DFT results

Compound, System, Method, Remark, Result
the reaction CCHCHCHCCHCHC* → CHCHCCHCHCHC* + C* on Pt(111), -, harmonic transition-state theory on rev-vdW-DF2, this method missed its lab check on barriers, "base-10 logarithm of the forward reaction rate constant in s⁻¹ at 200 °C -1.6; base-10 logarithm of the forward reaction rate constant in s⁻¹ at 300 °C 0.9; base-10 logarithm of the forward reaction rate constant in s⁻¹ at 400 °C 2.6; log10 of the site-normalized backward rate constant in s⁻¹ at unit coverages, 300 °C 0.1"
Ir(CH₂CHCH₂)₃* dissociation to Ir(CH₂CHCH₂)₂(CH₂CCH₂)* + H* on O/Ir(111) with 7.4 O atoms/nm², A = 1.61 nm², harmonic transition-state theory on rev-vdW-DF2, "this method missed its lab check on clean surfaces' barriers; the barrier may be far too high, as the path may not begin at the reactant's lowest pose; may be too fast, as any rise to the separated fragments isn't counted", base-10 logarithm of the forward reaction rate constant in s⁻¹ at 200 °C 6.9; base-10 logarithm of the forward reaction rate constant in s⁻¹ at 300 °C 8.0; base-10 logarithm of the forward reaction rate constant in s⁻¹ at 400 °C 8.8
Mo(CH₂CHCHCH₂)₃(a) → Mo(CH₂CHCHCH₂)₂(a) + CH₂CHCHCH₂(a) on the molybdenum (110) surface, -, harmonic transition-state theory on RPBE//rev-vdW-DF2, "the barrier may be far too high, as the path may not begin at the reactant's lowest pose; no saddle, as the path falls straight to the products", base-10 logarithm of the forward reaction rate constant in s⁻¹ at 200 °C -1.9; base-10 logarithm of the forward reaction rate constant in s⁻¹ at 300 °C 0.6; base-10 logarithm of the forward reaction rate constant in s⁻¹ at 400 °C 2.4
elementary step cyclo[CH(SiI₂)CHCHCHCH]* → cyclo[CH(SiI)CHCHCHCH]* + I* on tetragonal MoSi₂(110) with mixed Mo/Si termination, -, harmonic transition-state theory on rev-vdW-DF2, this method missed its lab check on barriers; the saddle has no imaginary mode on a rigid slab, "base-10 logarithm of the forward reaction rate constant in s⁻¹ at 200 °C 7.2; base-10 logarithm of the forward reaction rate constant in s⁻¹ at 300 °C 8.1; base-10 logarithm of the forward reaction rate constant in s⁻¹ at 400 °C 8.7; log10 of the site-normalized backward rate constant in s⁻¹ at unit coverages, 300 °C 6.0"
"cleavage of hydrogen from surface-bound CH₃CH(CH₃)CH₃, with CH₃CH(CH₂)CH₃ and H both staying adsorbed, on Ni₂Al₃(10-11) terminated by aluminum", -, harmonic transition-state theory on optB88-vdW//rev-vdW-DF2, the same calculation in rev-vdW-DF2 missed its lab check on barriers, "base-10 logarithm of the forward reaction rate constant in s⁻¹ at 200 °C 0.5; base-10 logarithm of the forward reaction rate constant in s⁻¹ at 300 °C 2.5; base-10 logarithm of the forward reaction rate constant in s⁻¹ at 400 °C 3.9; log10 of the site-normalized backward rate constant in s⁻¹ at unit coverages, 300 °C -1.5; base-10 logarithm of the reactive sticking coefficient at 300 °C -8.7"
reaction RhCp(CO)2* → Rh(cyclo[CCHCHCHCH])(CO)2* + H* on Rh(111) precovered with 7.6 CO per nm², A = 1.57 nm², harmonic transition-state theory on RPBE//rev-vdW-DF2, "may be too fast, as any rise to the separated fragments isn't counted", "base-10 logarithm of the forward reaction rate constant in s⁻¹ at 200 °C -2.7; base-10 logarithm of the forward reaction rate constant in s⁻¹ at 300 °C 0.0; base-10 logarithm of the forward reaction rate constant in s⁻¹ at 400 °C 1.9; log10(reaction probability per collision from the gas) at 300 °C, site blocking by the layer ignored -19.1"
the reaction Ru(dmbd)(CO)3* → Ru(CO)3* + dmbd* on Ru(10-15) precovered with 5.9 CO per nm², "1.69 nm² cell, dmbd: 2,3-dimethylbutadiene", harmonic transition-state theory on rev-vdW-DF2, "this method missed its lab check on clean surfaces' barriers; no saddle was found on the path; may be too fast, as any rise to the separated fragments isn't counted", base-10 logarithm of the forward reaction rate constant in s⁻¹ at 200 °C 3.3; base-10 logarithm of the forward reaction rate constant in s⁻¹ at 300 °C 5.4; base-10 logarithm of the forward reaction rate constant in s⁻¹ at 400 °C 6.8
splitting of surface-bound Si₂H₆ into surface-bound SiH₃SiH₂ and H on the Ni/Si-terminated (111) face of NiSi already carrying 8.6 CO adsorbates per square nanometer, A = 1.16 nm², harmonic transition-state theory on r2SCAN+rVV10//rev-vdW-DF2, "the same calculation in rev-vdW-DF2 missed its lab check on clean surfaces' barriers; the surface itself rearranges; the layer rearranges into a higher form than its reference, and a lower one may exist", "base-10 logarithm of the forward reaction rate constant in s⁻¹ at 200 °C -1.2; base-10 logarithm of the forward reaction rate constant in s⁻¹ at 300 °C 1.0; base-10 logarithm of the forward reaction rate constant in s⁻¹ at 400 °C 2.6; log10 of the site-normalized backward rate constant in s⁻¹ at unit coverages, 300 °C 4.6; log10(reaction probability per collision from the gas) at 300 °C, site blocking by the layer ignored -11.8"
the reaction AlHCl* → AlH* + Cl* on Al-terminated NiAl(100), -, harmonic transition-state theory on r2SCAN+rVV10//rev-vdW-DF2, the same calculation in rev-vdW-DF2 missed its lab check on barriers; an earlier saddle may be higher, "base-10 logarithm of the forward reaction rate constant in s⁻¹ at 200 °C 8.2; base-10 logarithm of the forward reaction rate constant in s⁻¹ at 300 °C 8.9; base-10 logarithm of the forward reaction rate constant in s⁻¹ at 400 °C 9.3; log10 of the site-normalized backward rate constant in s⁻¹ at unit coverages, 300 °C 6.4"
reaction Co(iPr-dad)2* → Co(iPr-dad)* + iPr-dad* on Co/Si-terminated CoSi(100) precovered with 20.5 Co per nm², "1.56 nm² cell, iPr-dad: 1,4-diisopropyl-1,4-diazabutadiene", harmonic transition-state theory on RPBE//rev-vdW-DF2, "may include the slab's own magnetism; the barrier may be far too high, as the path may not begin at the reactant's lowest pose; the surface itself rearranges; DFT didn't follow the whole path; may be too fast, as any rise to the separated fragments isn't counted", base-10 logarithm of the forward reaction rate constant in s⁻¹ at 200 °C -14.2; base-10 logarithm of the forward reaction rate constant in s⁻¹ at 300 °C -9.5; base-10 logarithm of the forward reaction rate constant in s⁻¹ at 400 °C -6.2
reaction Al(CH3)2Cl* → Al(CH3)Cl* + CH3* on Al-terminated θ-CuAl2(001) precovered with 2.2 Me-amd per nm², "1.83 nm² cell, Me-amd: N,N'-dimethylacetamidinate", harmonic transition-state theory on optB88-vdW//rev-vdW-DF2, "the same calculation in rev-vdW-DF2 missed its lab check on clean surfaces' barriers; the layer rearranges into a lower form than its reference; the layer has a lower arrangement that the search missed; the barrier may be too high, as the path starts above the reactants' lowest state; counts from the reactant's rearranged layer; the top may be too high, as its layer is in a higher form than the reactant's; may be too fast, as any rise to the separated fragments isn't counted", base-10 logarithm of the forward reaction rate constant in s⁻¹ at 200 °C 0.5; base-10 logarithm of the forward reaction rate constant in s⁻¹ at 300 °C 2.6; base-10 logarithm of the forward reaction rate constant in s⁻¹ at 400 °C 4.1
"HfSi(210) surface reaction C₂H₂* → CHC* + H* (Si-terminated slab, cell edges b < c < a)", -, harmonic transition-state theory on r2SCAN+rVV10//rev-vdW-DF2, "the same calculation in rev-vdW-DF2 missed its lab check on barriers; the barrier may be too low, as DFT didn't follow the whole path", "base-10 logarithm of the forward reaction rate constant in s⁻¹ at 200 °C 0.1; base-10 logarithm of the forward reaction rate constant in s⁻¹ at 300 °C 2.5; base-10 logarithm of the forward reaction rate constant in s⁻¹ at 400 °C 4.2; log10 of the site-normalized backward rate constant in s⁻¹ at unit coverages, 300 °C 6.0; base-10 logarithm of the reactive sticking coefficient at 300 °C 0.0"